Simulation summary

* CsK3Pb2O6 (space group Pm): SevenNet-0 (machine-learned potential) (remark: doubtful: the cell and its end members may not have kept one structure) enthalpy of mixing ΔH_mix from the Cmcm end members Cs2PbO3 and K2PbO3 -3.675 meV per atom